First-principles data

At the HISS level, MgZr2Pd9 [P4/mmm] shows a density of states within about 0.4 eV of the Fermi level of 0.220 states/eV per atom.

At the DFT-r2SCAN level, a neutral Sn_{Pd} center (site 2 of 2) in Pd3Sn [I4/mmm] (32-atom cell) shows a density of states within about 0.4 eV of the Fermi level of 0.402 states/eV per atom.

According to N12, a neutral Ag_{Pt} center in Y2PtAg [P4/mmm] (32-atom cell) has a density of states within about 0.4 eV of the Fermi level of 0.724 states/eV per atom.

At the DFT-HSE06 level, a Ta_{Y} center in Y2IrPt3Al4 [P-4m2] (1 in 8) shows a density of states within about 0.4 eV of the Fermi level of 0.416 states/eV per atom.

At the DFT (LDA) level, CrPdAs [Pnma] shows a density of states within about 0.4 eV of the Fermi level of 0.448 states/eV per atom, a spin polarisation near the Fermi level of 51.94 % and a largest spin moment on one atom of 2.993 μB.

At the DFT-r2SCAN level, B2 IrAl shows a density of states within about 0.4 eV of the Fermi level of 0.332 states/eV per atom.

At the DFT-PBEsol level, an Ir_{Pt} center in fcc platinum (1 in 27) shows a density of states within about 0.4 eV of the Fermi level of 1.505 states/eV per atom.

At the vdW-DF3-opt1 level, HfCu2Al [P63/mmc] shows a density of states within about 0.4 eV of the Fermi level of 0.369 states/eV per atom.

According to BLYP, Cd substituting for Zn in La13Zn2 [P-1] (1 in 4) has a density of states within about 0.4 eV of the Fermi level of 1.460 states/eV per atom.

According to DFT-HSE06, Ti3Ta2Al2C3 [R3m] has a density of states within about 0.4 eV of the Fermi level of 0.257 states/eV per atom.

At the mBEEF level, Ta2Nb2C5 [Cm] shows a density of states within about 0.4 eV of the Fermi level of 0.357 states/eV per atom.

According to DFT-PBEsol, a neutral C_{i} center in PtCu6 [I4/mmm] (35-atom cell) has a density of states within about 0.4 eV of the Fermi level of 0.304 states/eV per atom.

At the DFT-PBEsol level, a Bi_{Pt} center in L12 PtCu3 (1 in 8) shows a density of states within about 0.4 eV of the Fermi level of 0.337 states/eV per atom.

At the DFT-PBEsol level, a Li_{Ga} center (12-fold site) in ZrIrGa5 [P4/mmm] (1 in 20) shows a density of states within about 0.4 eV of the Fermi level of 0.359 states/eV per atom.

At the vdW-DF3-opt1 level, a neutral N vacancy (next to 2 Hf and 4 Zr) in HfZrCN [P4mm] (48-atom cell) shows a density of states within about 0.4 eV of the Fermi level of 0.234 states/eV per atom.

At the DFT-HSE06 level, vanadium at the La position in La2BiO2 [I4/mmm] (1 in 10) shows a density of states within about 0.4 eV of the Fermi level of 0.143 states/eV per atom, a spin polarisation near the Fermi level of 0.38 %, a net spin moment of the cell of 2.021 μB and a largest spin moment on one atom of 1.607 μB.